Calculations on Li3Y2ScS3Te3 (P31m) with DFT (PBEsol) yield an average high-frequency dielectric constant of 6.974 and a n$_∞$ (orientational average) of 2.641. With r2SCAN+D3(BJ)-ATM, we obtain for BiLa$_3$Sc$_4$O$_{12}$ (P1) (+1% biaxial strain in the (001) plane) an average high-frequency dielectric constant of 4.830 and a n$_∞$ (orientational average) of 2.198. Calculations on Ga4AlAs4N (P1) with DFT (PBEsol) (remark: doubtful) yield an average high-frequency dielectric constant of 12.69 and a n$_∞$ (orientational average) of 3.562. Calculations on K3Zn2F7 (I4/mmm) (+0.8% biaxial strain in the (100) plane) with r2SCAN+D3(BJ) yield an average high-frequency dielectric constant of 2.158 and a n$_∞$ (orientational average) of 1.469. Calculations on MgCaRb$_2$As$_2$ (P$\bar{4}$m2) with N12 (remark: doubtful) yield an average high-frequency dielectric constant of 6.879 and a n$_∞$ (orientational average) of 2.623. With HLE16, we obtain for KIF6 (R-3) an average high-frequency dielectric constant of 2.153, a n$_∞$ (orientational average) of 1.467 and a Δn (n$_e$ − n$_o$) of 0.031. With r2SCAN meta-GGA, we obtain for ordered Sc$_{0.25}$In$_{0.5}$Ga$_{0.25}$N (C2/m) (+3% biaxial strain in the (010) plane, other dimensions held) (remark: doubtful) an average high-frequency dielectric constant of 9.316 and a n$_∞$ (orientational average) of 3.052. With r2SCAN meta-GGA, we obtain for TaAg$_2$PO$_6$ (P$\bar{1}$) an average high-frequency dielectric constant of 3.802 and a n$_∞$ (orientational average) of 1.950.